Crystal	Space group	Case	Functional	Result	measured
FeGa2Si	P63/mmc	-3.6% (0001) biaxial strain	HSE06	minimum optical phonon frequency ω_min at the Γ point (imaginary modes negative) 114.5 cm⁻¹	-
BaScGeF	P4/nmm	-	r2SCAN	minimum optical phonon frequency ω_min at the Γ point (imaginary modes negative) 52.34 cm⁻¹	-
BaMgAg2	R-3m	-	AM05	minimum optical phonon frequency ω_min at the Γ point (imaginary modes negative) 71.96 cm⁻¹	-
Co2TaSi2	I4/mmm	-	HSE06	minimum optical phonon frequency ω_min at the Γ point (imaginary modes negative) 128.8 cm⁻¹	-
KLi2Bi	Pmmn	-	LDA	minimum optical phonon frequency ω_min at the Γ point (imaginary modes negative) 56.36 cm⁻¹	-
BaSrZn3O5	Amm2	-	SevenNet-0 (machine-learned potential)	minimum optical phonon frequency ω_min at the Γ point (imaginary modes negative) -100.1 cm⁻¹	-
CuHg2InTe4	Cm	+3.6% biaxial strain in the (010) plane	PBEsol	minimum optical phonon frequency ω_min at the Γ point (imaginary modes negative) 23.20 cm⁻¹	-
Ba2Hg3Ga	Pmm2	-	PBEsol	minimum optical phonon frequency ω_min at the Γ point (imaginary modes negative) 42.46 cm⁻¹	-
L12-ordered CoPt3	-	+1.5% (001) biaxial strain	PET-OMat-S (machine-learned potential)	minimum optical phonon frequency ω_min at the Γ point (imaginary modes negative) 96.00 cm⁻¹	-
YTlSe2	P63/mmc	-1% (0001) biaxial strain	r2SCAN	minimum optical phonon frequency ω_min at the Γ point (imaginary modes negative) 33.71 cm⁻¹; average high-frequency dielectric constant 7.312; directionally averaged long-wavelength refractive index 2.704; birefringence n_∥ − n_⊥ relative to the optic axis 0.161	-
L12 FePd3	Pm-3m	at 2.5 gigapascals	MACE-MPA-0 (machine-learned potential)	minimum optical phonon frequency ω_min at the Γ point (imaginary modes negative) 135.4 cm⁻¹	-
ZrWMo2Si8	P4/mmm	-	PBEsol	minimum optical phonon frequency ω_min at the Γ point (imaginary modes negative) 100.7 cm⁻¹; ab-plane electron-phonon resistivity at 300 K 18.22 μΩ·cm; c-axis electron-phonon resistivity at 300 K 64.47 μΩ·cm; electron-phonon coupling strength λ 0.378; electronic mean free path ℓ at 300 K 14.34 nm	-
Y2ZnGeO6	R3	-	HISS+SOC	minimum optical phonon frequency ω_min at the Γ point (imaginary modes negative) 156.2 cm⁻¹	-
CdHgSSe	R3m	-	PBEsol	minimum optical phonon frequency ω_min at the Γ point (imaginary modes negative) 22.06 cm⁻¹	-
Zr8AgAuIn2	C2/m	+1% (001) biaxial strain	r2SCAN	minimum optical phonon frequency ω_min at the Γ point (imaginary modes negative) 61.85 cm⁻¹	-
InBSb2	P-4m2	-	PET-OMat-S (machine-learned potential)	minimum optical phonon frequency ω_min at the Γ point (imaginary modes negative) 15.74 cm⁻¹	-
Cs3PS3	R3m	-0.75% strain applied along the [1-100] axis	r2SCAN	minimum optical phonon frequency ω_min at the Γ point (imaginary modes negative) 41.18 cm⁻¹; average high-frequency dielectric constant 3.698; directionally averaged long-wavelength refractive index 1.923	-
LaH2Br	R-3m	at 1.5 gigapascals	HSE06+D3	minimum optical phonon frequency ω_min at the Γ point (imaginary modes negative) 44.56 cm⁻¹	-
Cd4SnS5	I4/mmm	-	PET-OMAD-S (machine-learned potential)	minimum optical phonon frequency ω_min at the Γ point (imaginary modes negative) 37.76 cm⁻¹	-
orthorhombic YInO3	-	-	PBEsol	minimum optical phonon frequency ω_min at the Γ point (imaginary modes negative) 28.80 cm⁻¹	-
CaSc2Au3	P4/mmm	-	PET-MAD-S 1.6 (machine-learned potential)	minimum optical phonon frequency ω_min at the Γ point (imaginary modes negative) 47.01 cm⁻¹	-
TaRhPt	P63/mmc	-	PBEsol	minimum optical phonon frequency ω_min at the Γ point (imaginary modes negative) 60.08 cm⁻¹	-
LuAlTa2O8	P2/m	-	PET-OMAD-S (machine-learned potential)	minimum optical phonon frequency ω_min at the Γ point (imaginary modes negative) 25.89 cm⁻¹	-
TaZrTi2N4	Pmm2	-	SevenNet-l3i5 (machine-learned potential)	minimum optical phonon frequency ω_min at the Γ point (imaginary modes negative) 114.8 cm⁻¹	-
MgZr3Pt2AgAl2	Amm2	-	PET-OMat-S (machine-learned potential)	minimum optical phonon frequency ω_min at the Γ point (imaginary modes negative) 89.59 cm⁻¹	-
Fe2Co	I4/mmm	at 8 gigapascals	r2SCAN	minimum optical phonon frequency ω_min at the Γ point (imaginary modes negative) 261.6 cm⁻¹	-
TiTa7	P4/mmm	at the lattice parameters of TiMo7	SevenNet-l3i5 (machine-learned potential)	minimum optical phonon frequency ω_min at the Γ point (imaginary modes negative) 95.14 cm⁻¹	-
Pd4CuIn	P3m1	-	PBEsol	minimum optical phonon frequency ω_min at the Γ point (imaginary modes negative) 46.31 cm⁻¹	-
Li2AuCu3	P4/mmm	at the lattice parameters of Pd2AuCu3	optPBE-vdW	minimum optical phonon frequency ω_min at the Γ point (imaginary modes negative) 75.68 cm⁻¹	-
tetradymite-type Bi2Se2Te	-	at 1.5 gigapascals	r²SCAN+D3(BJ)	minimum optical phonon frequency ω_min at the Γ point (imaginary modes negative) 45.26 cm⁻¹; direction-averaged lattice contribution to the thermal conductivity at 300 K 2.204 W m⁻¹ K⁻¹; lattice contribution to the thermal conductivity normal to the c axis at 300 K 2.589 W m⁻¹ K⁻¹; c-axis lattice thermal conductivity at 300 K 1.436 W m⁻¹ K⁻¹; average lattice thermal conductivity of the isotopically pure crystal at 300 K 2.217 W m⁻¹ K⁻¹	Bi2Se2Te (R-3m): thermal conductivity = 1.45 W/(m K) (n-type, conductivity 8.3e4 S/m), thermal conductivity = 1.45 W/(m K) (total, n-type), thermal conductivity = 1.45 W/(m K) (n-type)
ZrTi2Pt3Si3	P3m1	-	r2SCAN	minimum optical phonon frequency ω_min at the Γ point (imaginary modes negative) 75.58 cm⁻¹	-
Ti2SiC	R3m	-	r2SCAN	minimum optical phonon frequency ω_min at the Γ point (imaginary modes negative) 189.6 cm⁻¹	-